Computed values

Cs2KAlAs2 [#72], start: r²SCAN
functional: G0W0@r²SCAN
lowest direct r2SCAN+G0W0 bandgap: 1.95 eV
minimum direct gap minus fundamental gap from G0W0 on top of r2SCAN: 0.00 eV

KAg2As [#141]
functional: HSEsol
enthalpy of formation: -0.12 eV atom⁻¹